Computed values

According to WC, Ag₂GeS₂Se (Cmc2₁) (remark: doubtful: it includes the strain energy of another functional's geometry) has a heat of formation of -0.20 eV/atom.